* amorphous Si3N4 with 4.3 NH2 and 4.3 NH per nm², tetrakis(dimethylamido)titanium adsorbed on a full inhibitor layer of acetic acid (bound by AcOH + NH2* → C2H3O2* + NH3; 4.3 per nm²), less one molecule per cell,, 1.16 nm² cell, gas at 10 Pa: transition-state theory on HSE06-D3(BJ)//r²SCAN+rVV10 (remark: not checked against measurements; one patch of a glass that a learned potential made; the slab has a lower form; with estimated vibrations) log10 of the fractional coverage of physisorbed or chemisorbed intact molecules in equilibrium with the gas at 250 °C, not counting reactions -7.3
* amorphous SiO₂ with 4.1 OH per 100 Å² of surface, GeH4 adsorbed, 1.45 nm² cell, gas at 10 Pa: transition-state theory on rev-vdW-DF2//r²SCAN+rVV10 (remark: not checked against measurements; one patch of a glass that a learned potential made; the reference surface relaxed to a lower form; the slab has a lower form) log10 of the fractional coverage of physisorbed or chemisorbed intact molecules in equilibrium with the gas at 250 °C, not counting reactions -8.1
* amorphous HfO₂ with 6.7 OH per 100 Å² of surface, imidazole adsorbed, 1.19 nm² cell, gas at 10 Pa: transition-state theory on rev-vdW-DF2//r²SCAN+rVV10 (remark: not checked against measurements; one patch of a glass that a learned potential made) log10 of the fractional coverage of physisorbed or chemisorbed intact molecules in equilibrium with the gas at 250 °C, not counting reactions -1.5
* clean Ru(0001) surface, 1,3-diisopropylimidazol-2-ylidene adsorbed, 1.01 nm² cell, gas at 10 Pa: transition-state theory on r²SCAN+rVV10 (remark: crowded by its periodic images) log10 of the fractional coverage of physisorbed or chemisorbed intact molecules in equilibrium with the gas at 250 °C, not counting reactions 0.0